DFT results

According to ωB97M-V//ωB97X-D3(BJ), gaseous GaS (name: gallium monosulfide) has a S 3p contribution to the orbital occupied by the extra electron at the optimized anion geometry of 48 %, a Ga 4s contribution to the orbital occupied by the extra electron at the optimized anion geometry of 25 %, a Ga 4p contribution to the orbital occupied by the extra electron at the optimized anion geometry of 20 %, a residual weight of the relaxed anion's extra-electron orbital after projecting out the occupied free-atom shells of 7 % and an RMS radius of the excess-electron orbital in the relaxed anion of 2.1 angstrom.

At the ωB97M-V//ωB97X-D3(BJ) level, gaseous S(OMe)2 (name: dimethoxosulfur) shows a S 3p contribution to the orbital occupied by the extra electron at the optimized anion geometry of 60 %, an O 2p contribution to the orbital occupied by the extra electron at the optimized anion geometry of 32 % and an RMS radius of the excess-electron orbital in the relaxed anion of 1.7 angstrom.

At the ωB97M-V//ωB97X-D3(BJ) level, gaseous CS2 (name: carbon disulfide) shows a S 3p contribution to the orbital occupied by the extra electron at the optimized anion geometry of 50 %, a C 2p contribution to the orbital occupied by the extra electron at the optimized anion geometry of 34 %, a C 2s contribution to the orbital occupied by the extra electron at the optimized anion geometry of 6 %, a residual weight of the relaxed anion's extra-electron orbital after projecting out the occupied free-atom shells of 10 % and an RMS radius of the excess-electron orbital in the relaxed anion of 2.0 angstrom.

According to ωB97M-V//ωB97X-D3(BJ), gaseous MoSF (name: fluorosulfidomolybdenum) (remark: a ground state's spin is unsure) has a S 3p contribution to the orbital occupied by the extra electron at the optimized anion geometry of 47 %, a Mo 4d contribution to the orbital occupied by the extra electron at the optimized anion geometry of 44 %, a residual weight of the relaxed anion's extra-electron orbital after projecting out the occupied free-atom shells of 5 % and an RMS radius of the excess-electron orbital in the relaxed anion of 1.9 angstrom.

At the ωB97M-V//ωB97X-D3(BJ) level, gaseous S(OH)2 (name: dihydroxosulfur) (remark: the ion is at best metastable) shows a S 3p contribution to the orbital occupied by the extra electron at the optimized anion geometry of 61 %, an O 2p contribution to the orbital occupied by the extra electron at the optimized anion geometry of 34 % and an RMS radius of the excess-electron orbital in the relaxed anion of 1.6 angstrom.